DFT results

| Compound | Space group | Case | Theory | Calculated band gap [eV] |
|---|---|---|---|---|
| Ti2PSe2 | - | sheet, two layers, parallel, Se over P | LDA | 0.00 |
| Sc2Ag2Cu2InGa | P-4m2 | 3 + 3 superlattice | v2-sregTM | 0.00 |
| Ta₄ReWMnCr | Pmm2, #25 | (3+3) SL | HISS+SOC | 0.00 |
| MgCo₂Zn₃Si₂ | P3m1, #156 | - | r²SCAN | 0.00 |
| Ti₂Pt₂CuPdAu₂ | P4̄m2, #115 | (1+1) SL | LDA | 0.00 |
| Co₂AlGaGe₂ | Pmc2₁, #26 | (1+1) SL | LDA | 0.00 |
| ZrTi₂NiSi₄ | Pm, #6 | - | PBEsol | 0.00 |
| Ag₃Au₃Sn₂ | Pmm2, #25 | (1+1) SL | rev-vdW-DF2 | 0.00 |